Calculated properties

1. CsAlSO (Imma): DFT (LDA) (remark: doubtful: the cell and its end members may not have kept one structure) alloy formation enthalpy from the Fd3̄m parent compounds CsAlO₂ and CsAlS₂ -66.06 meV/atom